Calculated properties

We ran LAK on r2SCAN geometries on an O atom (neighbours Zn at 1.93 Å (which has 4 O), Zn at 2.09 Å (4 O), In at 2.14 Å (5 O), In at 2.17 Å (5 O); 2.39 Å from the defect) at interstitial H (charge 0; as H on metal; nearest metals Zn at 1.7 Å, Zn at 2.3 Å, Zn at 2.9 Å, Ga at 3.1 Å and In at 3.4 Å) in underdense amorphous InGaZnO<sub>4</sub> of density 5.24 g/cm³ (remark: a learned potential made the glass; this form is never the stable one in HSE06) and found that its net s spin on the atom (in its PAW sphere) is 0.005 electrons and its net p spin on the atom (in its PAW sphere) is 0.093 electrons.